Computed values

PdPtSBr2 (space group Cm), temperature: 300, bands: hse06, carriers: electrons, doping: 19 by AMSET (r2SCAN's bands fitted to HSE06's, with spin-orbit coupling) -> relative contribution of polar optical phonons to electron scattering in the pure crystal at 300 K 85 %, polar optical phonon scattering rate of electrons in the pure crystal at 300 K 41.6 per ps, AMSET-predicted Seebeck coefficient α at 300 K for 10¹⁹ cm⁻³ electron doping -306 μV/K
K3Au3P2 (space group R-3m), temperature: 300, carriers: electrons, doping: 19 by DFT (r2SCAN) -> relative contribution of polar optical phonons to electron scattering in the pure crystal at 300 K 96 %, polar optical phonon scattering rate of electrons in the pure crystal at 300 K 123.6 per ps, electron DP constant 1.2 eV, ε_∞ used in AMSET 7.3, static relative permittivity supplied to AMSET 13.7, effective polar phonon frequency in energy units 14 meV
KTaO3 (space group Pm-3m), temperature: 300, carriers: electrons, doping: 19 by DFT (r2SCAN) -> relative contribution of polar optical phonons to electron scattering in the pure crystal at 300 K 98 %, polar optical phonon scattering rate of electrons in the pure crystal at 300 K 27.7 per ps, electrical conductivity at an electron concentration of 10¹⁹ cm⁻³ and 300 K (AMSET) 372 S/cm, electron DP constant 0.9 eV, ε_∞ used in AMSET 4.9, effective polar phonon frequency in energy units 77 meV
SnSe2 (space group R-3m), temperature: 300, bands: hse06, carriers: electrons, doping: 19 by AMSET (r2SCAN's bands fitted to HSE06's, with spin-orbit coupling) -> relative contribution of polar optical phonons to electron scattering in the pure crystal at 300 K 85 %, polar optical phonon scattering rate of electrons in the pure crystal at 300 K 53.0 per ps, AMSET-predicted Seebeck coefficient α at 300 K for 10¹⁹ cm⁻³ electron doping -252 μV/K